Calculated properties

Task: estimate the DD-PBE0 on HSE06 geometries result for a Ti-for-Y substitution (TiY) in cubic yttria in Ia-3 (charge +2, spin 1/2, on the Y site with 6 O at a mean 2.28 Å, about C1 symmetry).
Answer: N↑ − N↓ summed over all O atoms 1.04 electrons, N↑ − N↓ summed over all Ti atoms -0.02 electrons and N↑ − N↓ summed over all Y atoms -0.03 electrons

Q: What does HSE06 give for a Sc-for-Zr substitution complexed with a Ta-for-Zr substitution (ScZr–TaZr) in baddeleyite (zirconium dioxide) (charge -1, spin 1/2, about C1 symmetry)?
A: The N↑ − N↓ summed over all O atoms is 0.24 electrons, the N↑ − N↓ summed over all Sc atoms is 0.00 electrons, the N↑ − N↓ summed over all Ta atoms is 0.66 electrons and the N↑ − N↓ summed over all Zr atoms is 0.10 electrons.